* ZrMo2N (P4/nmm): LAK (remark: doubtful: it includes the strain energy of another functional's geometry) heat of formation -0.9 eV per atom
* NbRu3 (P63/mmc): optB88-vdW heat of formation -0.1 eV per atom
* AgCu2Al (I-4m2): PBEsol heat of formation -0.1 eV per atom
* NaCd2AlSe3S (Cm): WC (remark: doubtful: it includes the strain energy of another functional's geometry) heat of formation -0.8 eV per atom
* ScAlN2 (Amm2): HSE06 heat of formation -1.6 eV per atom
* Cu2HgSiSeTe3 (Cm): PET-OMAD-S (machine-learned potential) heat of formation -0.1 eV per atom
* Mg3TaRh4 (R-3m): PET-MAD-S 1.6 (machine-learned potential) heat of formation -0.7 eV per atom
* Ag3PSe4 (P-43m): WC heat of formation 0.0 eV per atom
* LiGeAs (R-3m): r2SCAN+rVV10 heat of formation -0.3 eV per atom
* MgCd3Te4 (I-42m): OFR2 heat of formation -0.6 eV per atom
* CrGeS2 (R-3m): HSE06 (remark: not the ground state) heat of formation -0.5 eV per atom
* Rb2HgTe (Fm-3m): rSCAN (remark: doubtful: it includes the strain energy of another functional's geometry) heat of formation -0.9 eV per atom
* Be2Zn2S3Se (Pm): r2SCAN heat of formation -1.0 eV per atom
* YScSi2 (Amm2): LDA heat of formation -0.9 eV per atom
* Zr2S2SeTe (P3m1): rVV10 heat of formation -1.4 eV per atom
* Hf2ZrTi3N6 (C2/m): r2SCAN heat of formation -1.9 eV per atom